an O vacancy with 2 N in place of 2 O beside it near the interface of amorphous Al2O3 on amorphous InGaZn4O7, 0.2 Å into the amorphous Al2O3 from interface 1 | HISS (remark: one site in one model; the glass itself may hold the carrier; includes a wider rearrangement of the stack; the same calculation in HSE06 missed its lab check) | transition level above valence band of amorphous InGaZn4O7 (+2/0) 2.45 eV
an O vacancy near the interface of amorphous HfO2 on amorphous InGaZn4O7, 2.7 Å into the amorphous InGaZn4O7 from interface 1 | HISS (remark: one site in one model; one charge is only metastable; the glass itself may hold the carrier; includes a wider rearrangement of the stack; a lower structure may be missing; the same calculation in HSE06 missed its lab check) | transition level above valence band of amorphous InGaZn4O7 (+2/+1) 4.22 eV | transition level above valence band of amorphous InGaZn4O7 (+2/0) 3.50 eV